Computed values

| Crystal | Case | Method | Remark | log10 γ (reaction probability per gas-phase collision with the surface, no blocking by the layer, 300 °C) |
|---|---|---|---|---|
| *MoO₂Cl₂ → *MoO₂Cl + *Cl on Mo(110) predosed with hydrogen to 5.3 atoms nm⁻² | surface cell area 1.12 nm² | harmonic transition-state theory on RPBE//rev-vdW-DF2 | may be too fast, as any rise to the separated fragments isn't counted | 0.0 |
| reaction Ru(acac)2(CO)2* → Ru(acac)(CO)2* + acac* on Ru(0001) precovered with 1.3 acac per nm² | 1.59 nm² cell, acac: acetylacetonate | harmonic transition-state theory on r²SCAN+rVV10//rev-vdW-DF2 | the same calculation in rev-vdW-DF2 missed its lab check on clean surfaces' barriers; the barrier may be too high, as the path starts above the reactants' lowest state; any barrier to entering the layer is left out; the saddle is mainly another motion than the bond's breaking; may be too fast, as any rise to the separated fragments isn't counted | 0.0 |
| the reaction RhCp(CO)2* → Rh(CO)2* + (Cp)* on Rh(111) precovered with 1.3 (Cp) per nm² | 1.57 nm² cell | harmonic transition-state theory on optB88-vdW//rev-vdW-DF2 | the same calculation in rev-vdW-DF2 missed its lab check on clean surfaces' barriers; DFT didn't follow the whole path; may be too fast, as any rise to the separated fragments isn't counted | 0.0 |